First-principles data

When a silver dopant on a cadmium site (site 2 of 5) in Cd5 S8 Zn3 (space group P3m1) (1 in 15) is calculated with r²SCAN, the ΔE_sub is 2.15 eV.
When an iron dopant on a molybdenum site (site 2 of 2) in Mo2 S8 W1 Zr1 (space group P3m1) (1 in 8) is calculated with r²SCAN (remark: doubtful: it includes the strain energy of another functional's geometry), the ΔE_sub is 3.16 eV.
When a tungsten dopant on a niobium site (next to 3 S and 3 Se) in Li2 Nb2 S1 Se3 (space group P3m1) (1 in 8) is calculated with rev-vdW-DF2 (remark: doubtful: it includes the strain energy of another functional's geometry), the ΔE_sub is 2.82 eV.
When an aluminum dopant on a tantalum site in θ-TaN (space group P-6m2) (1 in 18) is calculated with SG4 (remark: doubtful: it includes the strain energy of another functional's geometry), the ΔE_sub is 2.73 eV.
When an arsenic dopant on a nitrogen site (site 6 of 7) in Ga3 In4 N7 (space group Cm) (1 in 21) is calculated with DFT-LDA (remark: doubtful: it includes the strain energy of another functional's geometry), the ΔE_sub is 2.27 eV.
We ran r²SCAN on a bismuth dopant on a tin site (9-fold site) in La10 O3 Sn4 (space group I4/mmm) (1 in 8) and found that its ΔE_sub is -0.34 eV.
We ran r²SCAN on Ga substituting for Zn (site 3 of 3) in MgCd2Zn3Te6 (space group Pm) (1 in 12) and found that its ΔE_sub is 1.10 eV.
We ran r2SCAN+SOC on Sc substituting for Ca in CaPd4P2 (space group P42/mnm) (1 in 4) and found that its ΔE_sub is 0.14 eV.
When an oxygen dopant on a nitrogen site (site 3 of 3) in C1 N1 Nb1 Ta1 (space group P3m1) (1 in 12) is calculated with r2SCAN+D3(BJ)-ATM, the ΔE_sub is -1.21 eV.
When Li substituting for Al in Pd2Al (space group Pnma) (1 in 8) is calculated with SevenNet-0 (machine-learned potential), the ΔE_sub is 1.06 eV.
We ran r²SCAN on Cu substituting for Al in α-Al2O3 (space group R-3c) (1 in 16) and found that its ΔE_sub is 7.27 eV.
We ran PET-OMat-S (machine-learned potential) on Ta substituting for Nb in NbSi (space group P213) (1 in 16) and found that its ΔE_sub is 0.09 eV.
We ran r²SCAN on a tin dopant on an arsenic site (next to 1 As and 3 Re) in As7 Re3 (space group Im-3m) (1 in 28) and found that its ΔE_sub is -0.20 eV.
We ran HSE on Co substituting for Pd in PdTeI (space group P42/mmc) (1 in 8) and found that its ΔE_sub is 0.09 eV.
When an antimony dopant on a vanadium site in C1 V2 (space group P-3m1) (1 in 18) is calculated with GGA-PBEsol, the ΔE_sub is 3.19 eV.
When an indium dopant on a thallium site in F6 Tl2 Zr1 (space group P-3m1) (1 in 6) is calculated with r²SCAN, the ΔE_sub is 0.50 eV.
When As substituting for Te (site 2 of 3) in Hf2STe3 (space group Pm) (1 in 12) is calculated with PET-OMat-S (machine-learned potential) (remark: doubtful: it includes the strain energy of another functional's geometry), the ΔE_sub is 0.93 eV.
When a phosphorus dopant on a nitrogen site (site 2 of 2) in Hf4 In1 N3 (space group P63/mmc) (1 in 18) is calculated with HSE, the ΔE_sub is 2.44 eV.
When a phosphorus dopant on a sulfur site in Br1 Lu1 S1 (space group Pmmn) (1 in 8) is calculated with r2SCAN+D3(BJ), the ΔE_sub is 3.51 eV.
We ran HSE on a tellurium dopant on a titanium site in baddeleyite TiO2 (1 in 16) (remark: doubtful: two programs disagree under PBEsol) and found that its ΔE_sub is 8.18 eV.
We ran r²SCAN on Zn substituting for Ga in Ca4Ag2InGa (space group R-3m) (1 in 4) and found that its ΔE_sub is 0.51 eV.
When a magnesium dopant on a cobalt site in Co3 Si1 (space group P63/mmc) (1 in 18) is calculated with HSE, the ΔE_sub is 0.15 eV.
When an arsenic dopant on a phosphorus site in monoclinic LiBaPO4 (1 in 6) is calculated with PET-OMat-S+D3(BJ) (machine-learned potential), the ΔE_sub is 4.31 eV.
We ran DFT-LDA on an arsenic dopant on a germanium site in Co1 Ge2 In3 Sc3 (space group P31m) (1 in 6) (remark: doubtful: it includes the strain energy of another functional's geometry) and found that its ΔE_sub is -0.19 eV.